r2SCAN gives the (110) surface of Ca2Ge3O8 (C2/m) (15.4 Å film) a surface energy of 0.98 J/m².